DFT results

tetragonal AgBa2SbO6 [I4/m] by SevenNet-l3i5 (machine-learned potential) -> G_VRH 29.64 GPa, Hill Young's modulus EH 80.21 GPa, elastic tensor component C11 164.2 GPa, elastic tensor component C12 69.63 GPa, elastic tensor component C13 74.37 GPa, elastic tensor component C33 91.71 GPa
trigonal NaRbTeCl6 [P312] by PBEsol -> G_VRH 3.92 GPa, Hill Young's modulus EH 10.51 GPa, elastic tensor component C11 18.68 GPa, elastic tensor component C12 11.24 GPa, elastic tensor component C13 8.17 GPa
rhombohedral SrPH [R3m] by PET-OMat-S (machine-learned potential) -> G_VRH 20.80 GPa, Hill Young's modulus EH 52.04 GPa, elastic tensor component C11 64.45 GPa, elastic tensor component C12 26.19 GPa, elastic tensor component C13 21.32 GPa, elastic tensor component C33 50.42 GPa
monoclinic ordered SiS0.5Te0.5Se [Cm] by PET-OMAD-S+D3(BJ) (machine-learned potential) -> G_VRH 8.57 GPa, Hill Young's modulus EH 22.18 GPa, highest zone-center phonon frequency of the computed cell 526.4 cm⁻¹, mixing energy relative to Si2SSe3 and Si2STe3 in the Cm structure 11.10 meV atom⁻¹, polycrystalline Poisson's ratio ν (Hill average) 0.295
Cu2HgSnSeTe3 [Cm] by MACE-MPA-0 (machine-learned potential) -> G_VRH 15.57 GPa, Hill Young's modulus EH 41.61 GPa, polycrystalline Poisson's ratio ν (Hill average) 0.336, speed of sound (longitudinal, polycrystalline) 3.161 km/s, transverse elastic wave velocity in the polycrystal 1.570 km/s, Debye temperature from elastic constants 169.1 K
tetragonal Al4Nb2Sc [I4/mmm] by SevenNet-0 (machine-learned potential) -> G_VRH 26.71 GPa, Hill Young's modulus EH 74.24 GPa, elastic tensor component C11 160.4 GPa, elastic tensor component C12 101.2 GPa, elastic tensor component C13 86.89 GPa, elastic tensor component C33 142.4 GPa
rhombohedral Zn5Cd2Te7 [R3m] by Stillinger-Weber (force field) -> G_VRH 20.56 GPa, Hill Young's modulus EH 54.25 GPa, elastic tensor component C11 84.09 GPa, elastic tensor component C12 38.33 GPa, elastic tensor component C13 32.56 GPa, elastic tensor component C33 76.16 GPa
hexagonal Ni2W [P6/mmm] by PET-OMAD-S (machine-learned potential) -> G_VRH 92.15 GPa, Hill Young's modulus EH 247.5 GPa, elastic tensor component C11 424.4 GPa, elastic tensor component C12 235.1 GPa, elastic tensor component C13 117.9 GPa, elastic tensor component C33 575.8 GPa